ωB97M-V//r²SCAN+rVV10 gives EtOH adsorbed on α-quartz SiO2(0001) with 9.7 geminal silanols per nm² (molecularly adsorbed at 0.70 per nm²) (remark: the same calculation in r2SCAN+rVV10 missed its lab check) an adsorption energy, defined as E(adsorbate/surface) − E(surface) − E(free adsorbate) of -0.61 eV.
rev-vdW-DF2 predicts that Sc(MeCp)3 adsorbed on Al/Sc-terminated Al3Sc(111) (remark: this method missed its lab check) has an energy of adsorption (negative = exothermic) of -1.63 eV and an E_form (ref. Sc(s), CH₄(g), H₂(g)) of 14.56 eV.
rev-vdW-DF2 gives (bis(trimethylsilyl)amido)diethylindium adsorbed on bare Cu(111) (coverage 0.67 per nm², intact) (remark: the same calculation in r2SCAN+rVV10 missed its lab check) an adsorption energy, defined as E(adsorbate/surface) − E(surface) − E(free adsorbate) of -1.30 eV.
rev-vdW-DF2 predicts that Ru(EtCp)2 adsorbed on Ru(0001) precovered with 0.6 (EtCp) per nm² (1.59 nm² cell) (remark: this method missed its lab check on clean surfaces) has an energy of adsorption (negative = exothermic) of -1.28 eV and an adsorption energy penalty vs. the clean surface (positive = weaker binding) of 0.17 eV.
rev-vdW-DF2 predicts that C2H2 adsorbed on Mo/N-terminated β-Mo2N(001) (remark: this method missed its lab check) has an energy of adsorption (negative = exothermic) of -2.76 eV and a ΔE_form (ref. CH₄(g) and H₂(g)) of 1.74 eV.
HSE06-D3//r²SCAN+rVV10 gives CH₃F on β-Si₃N₄(0001) with surface coverages of 6.0 NH₂/nm² and 6.0 NH/nm² (molecularly adsorbed at 0.67 per nm²) (remark: not checked against measurements) an adsorption energy, defined as E(adsorbate/surface) − E(surface) − E(free adsorbate) of -0.25 eV.
ωB97M-V//r²SCAN+rVV10 predicts that MgCp2 adsorbed on hydroxylated bixbyite Y2O3(111), with 3.1 bridging OH per nm² (molecularly adsorbed at 0.52 per nm²) (remark: not checked against measurements; partly dissociated, with a bond stretched by over 18%) has an adsorption energy, defined as E(adsorbate/surface) − E(surface) − E(free adsorbate) of -1.92 eV.
RPBE-D3//r²SCAN+rVV10 gives bis(1-dimethylamino-2-methyl-2-propoxo)nickel adsorbed on hydroxylated α-Al2O3(0001), with 15.3 bridging OH per nm² (coverage 0.73 per nm², intact) (remark: not checked against measurements) an adsorption energy, defined as E(adsorbate/surface) − E(surface) − E(free adsorbate) of -1.31 eV.
optB88-vdW//rev-vdW-DF2 gives C₂H₆ on the mixed cobalt/silicon-terminated CoSi₂ (110) surface (remark: the same calculation in rev-vdW-DF2 missed its lab check) an energy of adsorption (negative = exothermic) of -0.31 eV and a ΔE_form (ref. CH₄(g) and H₂(g)) of 0.40 eV.
RPBE-D3//r²SCAN+rVV10 predicts that HfCl₄ adsorbate on a substrate-free WS₂ monolayer (molecularly adsorbed at 0.72 per nm²) (remark: not checked against measurements) has an adsorption energy, defined as E(adsorbate/surface) − E(surface) − E(free adsorbate) of -0.52 eV.
ωB97M-V//r²SCAN+rVV10 predicts that BF₃ adsorbed on a bare Si₀.₅Ge₀.₅(100) slab, p(2×2), dimers buckled (molecularly adsorbed at 0.82 per nm²) (remark: the same calculation in r2SCAN+rVV10 missed its lab check; one random arrangement of the alloy; at best metastable, as a reacted form is lower in r2SCAN+rVV10) has an adsorption energy, defined as E(adsorbate/surface) − E(surface) − E(free adsorbate) of -0.35 eV.
RPBE-D3//r²SCAN+rVV10 gives WF₆ adsorbate on a substrate-free WSe₂ monolayer (molecularly adsorbed at 0.66 per nm²) (remark: not checked against measurements; the gap nearly closes, so it's sensitive to the cell and method) an adsorption energy, defined as E(adsorbate/surface) − E(surface) − E(free adsorbate) of -0.37 eV.
rev-vdW-DF2//r²SCAN+rVV10 gives H₂O adsorbed on H-terminated Ge(110), with one H on each top Ge atom (molecularly adsorbed at 0.74 per nm²) (remark: not checked against measurements) an adsorption energy, defined as E(adsorbate/surface) − E(surface) − E(free adsorbate) of -0.12 eV.
rev-vdW-DF2 predicts that CH₃CH₂CHCH₂ on Rh(211) (remark: this method missed its lab check) has an energy of adsorption (negative = exothermic) of -1.79 eV and a ΔE_form (ref. CH₄(g) and H₂(g)) of 1.68 eV.
rev-vdW-DF2//r²SCAN+rVV10 gives Cl₂ on an unsupported h-BN monolayer (molecularly adsorbed at 0.74 per nm²) (remark: not checked against measurements) an adsorption energy, defined as E(adsorbate/surface) − E(surface) − E(free adsorbate) of -0.25 eV.
optB88-vdW//rev-vdW-DF2 predicts that SiBr₃N(CH₃)₂* on Si-terminated C54-TiSi₂(111) (remark: the same calculation in rev-vdW-DF2 missed its lab check) has an energy of adsorption (negative = exothermic) of -0.86 eV and a formation energy with gas-phase CH₄, NH₃, SiH₄, HBr and H₂ molecules as reference of -1.94 eV.
optB88-vdW//rev-vdW-DF2 predicts that cyclo-CH₂CH₂CH₂CHCH/CoAl(110) (Al/Co termination) (remark: the same calculation in rev-vdW-DF2 missed its lab check) has an energy of adsorption (negative = exothermic) of -1.25 eV and a ΔE_form (ref. CH₄(g) and H₂(g)) of 3.55 eV.
rev-vdW-DF2 predicts that Ni(EtCp)2 adsorbed on Al/Ni-terminated NiAl(110) precovered with 12.2 Al per nm² (1.64 nm² cell) (remark: this method missed its lab check on clean surfaces) has an energy of adsorption (negative = exothermic) of -1.60 eV.
HSE06-D3//r²SCAN+rVV10 gives SiMe4 adsorbed on bare Si(100), with buckled dimers (p(2×2)) (coverage 0.85 per nm², intact) (remark: the same calculation in r2SCAN+rVV10 missed its lab check) an adsorption energy, defined as E(adsorbate/surface) − E(surface) − E(free adsorbate) of -0.66 eV.
r²SCAN+rVV10 gives atomic O adsorbed on diamond(111), with one H on each top C atom (θ = 1.14 nm⁻²) (remark: not checked against measurements; the gap nearly closes, so it's sensitive to the cell and method; at best metastable, as a reacted form is lower in r2SCAN+rVV10) an adsorption energy, defined as E(adsorbate/surface) − E(surface) − E(free adsorbate) of -0.42 eV and an E_ads (vs. ½ O₂) of 2.42 eV.
vdW-DF2 gives Mo(NtBu)2(NMe2)2 adsorbed on bare TiN(100) (molecularly adsorbed at 0.56 per nm²) (remark: the same calculation in r2SCAN+rVV10 missed its lab check) an adsorption energy, defined as E(adsorbate/surface) − E(surface) − E(free adsorbate) of -2.74 eV.
HSE06-D3//r²SCAN+rVV10 gives atomic F on AlN(0001) with three NH₂ and one NH₃ per four top Al atoms (θ = 1.00 nm⁻²) (remark: not checked against measurements; the slab has an unscreened polarization field) an adsorption energy, defined as E(adsorbate/surface) − E(surface) − E(free adsorbate) of -2.04 eV and an E_ads (vs. ½ F₂) of -1.27 eV.
RPBE//rev-vdW-DF2 predicts that SiH₃N(CH₃)₂(ads) on Si-terminated t-MoSi₂(112) with preadsorbed Si (16.9 nm⁻²) (periodic surface cell of 1.24 square nanometres) (remark: the same calculation in rev-vdW-DF2 missed its lab check on clean surfaces; the surface itself rearranges; the layer has a lower arrangement that the search missed) has an energy of adsorption (negative = exothermic) of -0.27 eV and an adsorption energy penalty vs. the clean surface (positive = weaker binding) of -0.05 eV.
ωB97M-V//r²SCAN+rVV10 predicts that SiH2(NEt2)2 adsorbed on chlorinated monoclinic HfO2(-111), with 2.3 terminal Cl and 6.9 bridging Cl per nm² (molecularly adsorbed at 0.57 per nm²) (remark: not checked against measurements) has an adsorption energy, defined as E(adsorbate/surface) − E(surface) − E(free adsorbate) of -0.81 eV.
r²SCAN+rVV10 gives C₂H₄ on clean Pt(111) (molecularly adsorbed at 0.94 per nm²) (remark: this method missed its lab check) an adsorption energy, defined as E(adsorbate/surface) − E(surface) − E(free adsorbate) of -1.72 eV.
rev-vdW-DF2//r²SCAN+rVV10 predicts that AlEt3 adsorbed on bare anatase TiO2(101) (molecularly adsorbed at 0.86 per nm²) (remark: not checked against measurements; counts from the monomer, though the vapour can be largely dimers; at best metastable, as a reacted form is lower in r2SCAN+rVV10) has an adsorption energy, defined as E(adsorbate/surface) − E(surface) − E(free adsorbate) of -1.67 eV.
r²SCAN+rVV10 predicts that (2,4-dimethylpentadienyl)(ethylcyclopentadienyl)ruthenium adsorbed on bare W(110) (molecularly adsorbed at 0.88 per nm²) (remark: this method missed its lab check; partly dissociated, with a bond stretched by over 18%) has an adsorption energy, defined as E(adsorbate/surface) − E(surface) − E(free adsorbate) of -3.94 eV.
RPBE//rev-vdW-DF2 gives AlH2Cl adsorbed on Al-terminated Al3Ta(110) (remark: the same calculation in rev-vdW-DF2 missed its lab check) an energy of adsorption (negative = exothermic) of -1.64 eV and an E_form (ref. Al(s), HCl(g), H₂(g)) of -1.84 eV.
RPBE//rev-vdW-DF2 predicts that MoCl5 adsorbed on Mo(110) precovered with 10.7 NH per nm² (1.12 nm² cell) (remark: the same calculation in rev-vdW-DF2 missed its lab check on clean surfaces; the layer rearranges into a higher form than its reference, and a lower one may exist; an adsorbed state may be short-lived) has an energy of adsorption (negative = exothermic) of -0.81 eV.
rev-vdW-DF2//r²SCAN+rVV10 predicts that atomic F adsorbed on bare GaAs(110) (coverage 0.74 per nm²) (remark: the same calculation in r2SCAN+rVV10 missed its lab check) has an adsorption energy, defined as E(adsorbate/surface) − E(surface) − E(free adsorbate) of -3.89 eV and an E_ads (vs. ½ F₂) of -2.71 eV.
r²SCAN+rVV10//rev-vdW-DF2 predicts that HCl on the Ru/Si-terminated CsCl-type RuSi(110) surface (remark: the same calculation in rev-vdW-DF2 missed its lab check) has an energy of adsorption (negative = exothermic) of -0.33 eV.
r²SCAN+rVV10//rev-vdW-DF2 predicts that SiCl₃I on the mixed nickel/silicon-terminated NiSi (111) surface (remark: the same calculation in rev-vdW-DF2 missed its lab check) has an energy of adsorption (negative = exothermic) of -0.61 eV and a ΔE_form (ref. HCl(g), SiH₄(g), HI(g), H₂(g)) of -3.75 eV.